Calculated properties

compound & symmetry & method & calculated Eg (G0W0, no excitonic correction) [eV] \\
\hline
LiReO2F4 & #113 & G0W0@r2SCAN, before the exciton & 6.73 \\
LaAsO3 & #11 & G0W0@r2SCAN, before the exciton & 4.88 \\
Mg2TeO5 & #63 & G0W0@r2SCAN, before the exciton & 5.42 \\
Sr3GeO5 & #108 & G0W0@r2SCAN, before the exciton & 5.39 \\
Ca3Al3N5 & #2 & G0W0@r2SCAN, before the exciton & 4.34 \\
ordered In0.25Al0.75As & #215 & G0W0@r2SCAN, before the exciton & 2.45 \\
ordered LiTa0.5Nb0.5O3 & #146 & G0W0@r2SCAN, before the exciton & 5.51 \\
Cd8Be8O15Se & #5 & G0W0@r2SCAN, before the exciton & 2.56 \\
NaBi5Ta4O18 & #8 & G0W0@r2SCAN, before the exciton & 4.56 \\
CdInSbTe & #160 & G0W0@r2SCAN, before the exciton & 0.69 \\
Y3IrO6 & #148 & G0W0@r2SCAN, before the exciton & 4.18 \\
beta-hafnium(IV) fluoride & - & G0W0@r2SCAN, before the exciton & 9.65 \\
LuCl3 (lutetium(III) chloride) & #194 & G0W0@r2SCAN, before the exciton & 6.50 \\
cubic hafnium pyrovanadate & #205 & G0W0@r2SCAN, before the exciton & 4.80 \\
SrCaSi & #62 & G0W0@r2SCAN, before the exciton & 1.00 \\
β-gallia & - & G0W0@r2SCAN, before the exciton & 4.83 \\
YTa7O19 (yttrium heptatantalate) & #188 & G0W0@r2SCAN, before the exciton & 5.08 \\
chalcopyrite magnesium germanium arsenide & - & G0W0@r2SCAN, before the exciton & 1.70 \\
Ca4MgO5 & I4 & G0W0@r2SCAN, before the exciton & 6.83 \\
Hg2Mo2O7 & #13 & G0W0@r2SCAN, before the exciton & 3.77 \\
downeyite (selenium(IV) oxide) & - & G0W0@r2SCAN, before the exciton & 5.82 \\
K2Mg2O3 & #14 & G0W0@r2SCAN, before the exciton & 5.81 \\
PON (phosphorus oxynitride) & #24 & G0W0@r2SCAN, before the exciton & 8.06 \\
AlAs (aluminum arsenide) & - & G0W0@r2SCAN, before the exciton & 2.44 \\